We ran r2SCAN+D3(BJ)-ATM on ScIn5N6 (P31m) (remark: without LO-TO splitting) and found that its highest optical phonon frequency at Γ is 598 1/cm.